Formula  Symmetry  System  Functional  Remark  Result  experimental value
amorphous SiO$_{2}$ with a methylated surface, used as a model of SiOCH, having 2.8 Si-CH$_{3}$ and 1.4 OH per square nanometer  -  H2O adsorbed on a full inhibitor layer of acetic acid (bound by AcOH + OH* → C2H3O2* + H2O; 0.7 per nm²), 1.45 nm² supercell  ωB97M-V//r²SCAN+rVV10  r2SCAN+rVV10 missed its lab check on layers' densities and losses; one patch of a glass that a learned potential made; the slab may have a lower form  energy of molecular adsorption, with negative values meaning bound -0.49 eV  -
Si(100)(2×1) with two Cl atoms per dimer (one on each Si)  -  etch step (*Si)2SnCl2 → the surface without it + SnCl2(g) (SnCl2 leaving; once the site has reacted with 1 Cl2; Sn in place of the reacting Si atom), 1.18 nm² surface cell  r²SCAN+rVV10  includes the strain of a crowded layer; its k-points omit Γ, so the gap may be too wide  highest occupied orbital energy of the initial slab on the absolute vacuum scale -6.19 eV; lowest unoccupied level of the slab relative to the vacuum level before reaction -4.85 eV; vacuum-aligned highest occupied level of the product slab, free of gaseous products -6.24 eV; slab LUMO energy vs. vacuum after reaction, with any gas-phase product removed -5.26 eV  -
gas-phase dissociative ionization e⁻ + nBuNH2 → CH3CH2CH2CH2NH⁺ (rearranged) + H + 2 e⁻  -  parent molecule: butylamine  r²SCAN-D4//ωB97X-D3(BJ)  -  thermodynamic energy threshold E$_{thr}$ at 0 K 9.25 eV  -
HfZrO4  P21  Y on Zr's site, an ordered alloy  DFT-HSE06  not checked against measurements  most positive stable charge state 1 e; lowest charge state that is stable -1 e  -
Cl substitutional at the Se site of freestanding single-layer 1T-SnSe$_{2}$  -  -  r²SCAN+rVV10 + SOC  a shallow level, mostly set by the cell's size; depends on the cell's size; such values missed their lab check  (1+/0) defect level above the top of the valence band 0.74 eV; donor ionization energy (1+/0) 0.34 eV; vacuum-referenced (+1/0) charge transition level -5.55 eV  -
splitting of MoO(C$_{2}$H$_{4}$)Cl$_{3}$* into co-products MoOCl$_{3}$* and C$_{2}$H$_{4}$* on the (110) face of molybdenum  -  -  harmonic transition-state theory on rev-vdW-DF2  this method missed its lab check on barriers; only an estimate, as no saddle converged  log10 of the forward rate constant in s⁻¹ at 200 °C 2.1; log10 of the forward rate constant in s⁻¹ at 300 °C 4.3; log10 of the forward rate constant in s⁻¹ at 400 °C 5.9; log10 of the reverse reaction rate per site in s⁻¹ at unit coverages and 300 °C -3.3  -
decomposition of adsorbed Ta(NH)Cl$_{5}$ to adsorbed Ta(NH)Cl$_{4}$ and adsorbed Cl on the nitrogen-terminated (10$\bar{1}$1) face of ε-TaN  -  -  harmonic transition-state theory on rev-vdW-DF2  this method missed its lab check on barriers; a bond is so stretched that an adsorbate may be little more than its pieces  log10 of the reverse reaction rate per site in s⁻¹ at unit coverages and 300 °C -10.1  -
splitting of RhCl(CO)$_{2}$* into RhCl(CO)* and CO* on the (111) face of rhodium with preadsorbed chlorine at 6.0 × 10¹⁴ cm⁻²  -  surface cell area 1.01 nm²  harmonic transition-state theory on rev-vdW-DF2  this method missed its lab check on clean surfaces' barriers; any barrier to entering the layer is left out; may be too fast, as any rise to the separated fragments isn't counted  log10(reaction probability per collision from the gas) at 300 °C, site blocking by the layer ignored 0.0  -
cyclic CH(CH$_{2}$CH$_{3}$)CH$_{2}$CH$_{2}$CH$_{2}$CH$_{2}$ adsorbed on the Ru(0001) surface  -  -  r²SCAN+rVV10//rev-vdW-DF2  the same calculation in rev-vdW-DF2 missed its lab check  energy of adsorption (negative = exothermic) -1.07 eV; formation energy with CH$_{4}$(g) and H$_{2}$(g) as reference states 4.20 eV  -
tantalum metal  Im$\bar{3}$m  -  DFT-r2SCAN  -  B$_{0}$ 201 GPa  bulk modulus = 191 GPa (bcc)
Mn_2 on clean Ge(100)-p(2×2) with buckled dimers  -  lowest-energy structure found, surface reactions included  r²SCAN+rVV10  this method missed its lab check; it reacts with the surface, and a lower structure may well be missing; its magnetic state differs between methods  energy released per atom on forming the adsorbed cluster from free gas-phase atoms (positive if exothermic) 2.85 eV  -
β-Si$_{3}$N$_{4}$ (0001) facet functionalized with NH$_{2}$ at 6.0/nm² and NH at 6.0/nm²  -  Mo atom (in F4H2MoN; bonded to 4 F and N, and to N of the surface) of the adsorbed product of the step N-MoF5* + NH3 → N-MoF4(NH2)* + HF (earlier: MoF6 binds at N-H and loses F as HF), surface concentration Γ = 0.67 nm⁻²  r²SCAN on r²SCAN+rVV10 geometries  the product may have lower forms; less sure, as electrons probably drifted into a level that the hole pulls down  Bader charge on Mo in the core-hole state, including the charge of the hole 2.46 e; increase in the adsorbate's Bader electron population with the core hole (an overestimate of the charge transfer) 0.71  -
clean α-Al$_{2}$O$_{3}$(0001) slab  -  C atom (bonded to 3 H and C; C-C 1.48 Å) of intact adsorbed acetylacetone (enol), surface concentration Γ = 0.73 nm⁻²  r²SCAN ΔSCF on r²SCAN+rVV10 geometries  at best metastable, as a reacted form is lower  binding energy E$_{b}$ of the carbon 1s level with respect to the vacuum level of the surface without adsorbates (calibrated to one measured line) 290.65 eV  -
CH3CH(CH3)NCH adsorbed on Al/Co-terminated CoAl(110)  -  -  rev-vdW-DF2  -  q$_{Bader}$(ads) -0.99 e; work function change upon adsorption at one adsorbate per 0.91 nm² -0.79 eV; highest adsorbate normal-mode frequency (harmonic approximation) 3019 cm-1  -
F at the coincidence interface of Ir(111) with two sheets of graphene  -  most stable interstitial site, one solute atom per 0.83 nm², matched at 13:16 surface cells, rotated by 13.9°, graphene strained by -0.5% and -0.5%  r²SCAN+rVV10  not checked against measurements; an idealized interface, with no sites tried inside the graphene  segregation energy relative to a substitutional site in bulk Ir (negative = favorable segregation) -3.65 eV  -
the reaction Mo(NH2)Cl2* → Mo(NH)Cl2* + H* on Mo/N-terminated β-Mo2N(001)  -  -  optB88-vdW//rev-vdW-DF2  the same calculation in rev-vdW-DF2 missed its lab check  intrinsic activation energy of the surface step, from the adsorbed reactant 1.65 eV  -
V_O defect in amorphous InGaZnO$_{4}$ generated with a cooling rate of 3 K/ps  -  168-atom cell, configuration 5  HISS + transition-state theory with r²SCAN prefactors  a learned potential made the glass; not checked against measurements  log10 of the defect diffusion coefficient in cm²/s at 100 °C, with the Fermi level at the CBM and trapping at charge 0 -23.3; log10 of the defect diffusion coefficient in cm²/s at 200 °C, with the Fermi level at the CBM and trapping at charge 0 -18.9; log10 of the defect diffusion coefficient in cm²/s at 300 °C, with the Fermi level at the CBM and trapping at charge 0 -16.0; log10 of the defect diffusion coefficient in cm²/s at 400 °C, with the Fermi level at the CBM and trapping at charge 0 -13.9  -
gas-phase reaction BMe2(OAc) → BMe2 + OAc  -  -  a collision-limit estimate on ωB97M(2)//PBE0-D3(BJ)  not checked against measurements  upper-limit estimate of log10(k$_{∞}$ / s⁻¹) at T = 200 °C -41.5; upper-limit estimate of log10(k$_{∞}$ / s⁻¹) at T = 300 °C -30.7; upper-limit estimate of log10(k$_{∞}$ / s⁻¹) at T = 400 °C -23.1  -
the gas-phase dissociative electron attachment e⁻ + Mo(C4H6)(CO)2 → Mo(CO)2⁻ + 1,3-C4H6  -  ligand: butadiene  B2GP-PLYP-D3(BJ)//ωB97X-D3(BJ)  not checked against measurements  thermodynamic energy threshold E$_{thr}$ at 0 K 1.91 eV  -
Ag$_{16}$Ca$_{6}$N  Im$\bar{3}$m  r2SCAN-relaxed structure  DFT-HSE06  -  ballistic conductance per unit area across the (001) plane 0.300 ×10¹⁵ S/m²; ballistic conductance per unit area across the (110) plane 0.290 ×10¹⁵ S/m²; ballistic conductance per unit area across the (111) plane 0.295 ×10¹⁵ S/m²  -
4H-silicon carbide  -  Cl$_{C}$, C(h) site, total magnetization 0 μ_B (q = +1) and 1 μ_B (q = 0)  r²SCAN + one-dimensional multiphonon theory with HSE06 coupling  the spin is unsure; a lower electronic state was found; the carrier changes its orbital on the way; from an extrapolated curve; near or past the s-wave limit, so it only shows fast capture; such values missed their lab check badly, and real capture can be far faster  direct NMP electron capture cross section, 300 K, charge state +1 2.6e-13 cm²  -
amorphous InZnO_x (In/Zn = 2/1)  -  O atom (bonded to 1 In and 2 Zn at 1.86 to 2.10 Å), non-defective cell, melt-quench realization 2  LAK on r²SCAN geometries  such values missed their lab check; a learned potential made the glass  ¹⁷O C_Q 4.29 MHz  -
polar orthorhombic (Pca21) HfO2 with In on 6.25% of the cation sites and compensating vacancies on 1.56% of the O sites  -  (111) film at -2% biaxial strain, one quasi-random Hf30In2O63 cell, single domain, axis 1 the long one and 3 along the polarization as counted from fluorite  DFT-PBEsol  not checked against measurements  C44 86 GPa; C55 89 GPa; C66 123 GPa  -
wurtzite ZnO  P63mc  Na on Zn's site next to a vacancy of O, charge +1, atom: Na with 3 O at 2.15 to 2.18 Å, part of the defect  r²SCAN ΔSCF  such values missed their lab check, which had only other elements  Na 1s XPS chemical shift vs. Na on the Zn site (q = -1) 1.86 eV; initial-state term of ΔE$_{B}$(Na 1s) (reference: Na on the Zn site, defect charge -1) 1.78 eV; final-state component of the Na 1s CLS (vs. Na_Zn with q = -1) 0.08 eV  -